Calculated properties

rubidium guanidinate (Pnma); r2SCAN+rVV10; theoretical direct-gap volume deformation potential a_V: -5.69 eV; bulk modulus under hydrostatic loading: 28.3 GPa
BaRh3Ge2 (Imma); DFT (r2SCAN); real part of the dielectric constant at a wavelength of 633 nm: 1.9; Im(ε) at 633 nm: 19